First-principles data

crystal	symmetry	method	result
Y₃RhAu	P2₁/c	r2SCAN meta-GGA	D(EF) 0.73 per eV per atom
CaFe₂Br₈	C2/m	r²SCAN+U+rVV10	volume per atom 32.4 A^3/atom
Rh₄GaAs	Pmc2₁	r2SCAN meta-GGA	ħω_p 2.45 eV; √⟨v_F²⟩ 1.98 ×10⁵ m/s; ρ0λ product 18.1 ×10⁻¹⁶ Ω m²; min. plasma freq. 2.30 eV; maximum plasma frequency 2.58 eV; ρλ product along the best axis 16.9 ×10⁻¹⁶ Ω m²
SrPdAg₂In	Imm2	r2SCAN meta-GGA	absolute value of eQV_zz/h at the palladium nucleus 93.0 MHz; highest zero-field quadrupole resonance frequency of the Pd nuclei 25.7 MHz; Vzz(In) 4.58 ×10²¹ V/m²; electric field gradient asymmetry η at the indium nucleus 0.86; absolute value of eQV_zz/h at the indium nucleus 85.4 MHz; highest zero-field quadrupole resonance frequency of the In nuclei 13.3 MHz
Rb2CdBr2Cl2	I4/mmm	r²SCAN+rVV10	hole effective mass mh* in the (001) plane 2.6 mₑ; effective hole mass along the crystallographic c axis 5.5 mₑ
TlYP₂Se₆	P2₁	r²SCAN+SOC	r2SCAN Eg w/ SOC 1.66 eV
La3CuZn2	P4/mmm	r2SCAN meta-GGA	(ρλ)_max (worst transport axis) 14.3 ×10⁻¹⁶ Ω m²
Sr₂CrF₆	P4₂/mnm	r²SCAN+U	Vzz(Sr) 6.76 ×10²¹ V/m²; electric field gradient asymmetry η at the strontium nucleus 0.51; absolute value of eQV_zz/h at the strontium nucleus 49.8 MHz; highest zero-field quadrupole resonance frequency of the Sr nuclei 8.13 MHz; Vzz(Cr) 10.2 ×10²¹ V/m²; electric field gradient asymmetry η at the chromium nucleus 0.22